Calculated properties

formula  space group  system  method  result
Ir$_{2}$SrO$_{5}$  P$\bar{1}$  -  r²SCAN  density 8.08 g/cm³; energy above competing phases 72 meV/atom; cohesive energy 5.22 eV/atom
LaHg2  P6/mmm  (11-22) surface  r²SCAN  surface energy 0.8 J/m²
ReTe$_{2}$Cl$_{12}$(001) slab  P$\bar{1}$  -  r2SCAN+rVV10  surface energy 0.1 J/m²
CoNiNa$_{2}$O$_{4}$  P2/c  -  r²SCAN  formation energy -1.5 eV per atom